crystal  space group  system  theory  remark  surface energy [J m-2]
Sc8ZrN6  R-3  (2-1-13) surface  r2SCAN  -  1.68
(001) W8Ba7KO32 surface  I-4  -  r2SCAN  -  0.40
(201) Ca8Mg8SbO32As7F8 surface  C2  -  r2SCAN  perhaps lowered by a distortion  0.86
(112) GaCo2Fe8 surface  C2/m  -  r2SCAN  -  2.37
(110) Sc5Sb4S surface  I4/mmm  -  r2SCAN  -  0.47
Hf2ZrN4  C2/m  (001) surface  r2SCAN  -  1.42
pyrochlore Y2Ti2O7  Fd-3m  (331) surface  r2SCAN+rVV10  -  1.52
(001) TcW18Zn17N36 surface  Cm  -  r2SCAN  -  1.72
(100) olivine-type Ca2SiSe4 surface  -  -  r2SCAN  -  0.48
(10-12) B82-AlZr2 surface  P6_3/mmc  -  r2SCAN  -  1.85
Y2ReAl3  R-3m  (20-25) surface  r2SCAN+rVV10  -  1.84
(100) Mg2Sc2Y surface  Cmcm  -  PBEsol  -  1.11
(10-11) Ni4LaB surface  P6/mmm  without spin polarization  r2SCAN  -  1.75
FeCo4Ga5  P4/mmm  (112) surface  r2SCAN  -  1.79
palladium monotelluride (PdTe)  P4_2/m  (120)-oriented surface  r2SCAN+rVV10  -  0.71
Ni5B2  C2/c  (311) surface, no spin  PBEsol  -  2.67
(11-22) Ag2Ba surface  P6/mmm  -  r2SCAN  -  0.56
(010) HgPbAg2Se2S2 surface  C2  -  r2SCAN+rVV10  -  0.38
(11-22) Co3Ta2Si surface  P6_3/mmc  -  r2SCAN  -  2.77
dibarium silicate (Ba2SiO4)  Pnma  (001)-oriented surface  r2SCAN  may be polar  1.29
(310) zircon thorium orthogermanate surface  -  -  r2SCAN  -  1.07
(111) In7Zn8ScP8S8 surface  P1  -  r2SCAN  -  0.69
Zn4InGaO7  P63/mmc  (10-10) surface  r2SCAN  -  1.12
MoNiP8  P-31c  (0001) surface, no spin  r2SCAN  -  1.04
Tm3N2  P-3m1  (10-13) surface  r2SCAN+D4  -  1.43
LaPd2Au  Pmma  (100) surface  r2SCAN  -  1.12
(110) Cd4SeS3 surface  P-43m  -  r2SCAN  -  0.43
(150) AlNb3C surface  Cmcm  -  PBEsol  -  2.56
(010) CuNdBaTe3 surface  Cmcm  -  r2SCAN  -  0.44
(10-1) AgLa4Te3 surface  P2/c  -  r2SCAN+rVV10  -  0.65
(211) B2 IrSc surface  Pm-3m  -  r2SCAN  -  2.27
(100) NbMnSe5 surface  P2_1/m  -  r2SCAN+rVV10  -  0.21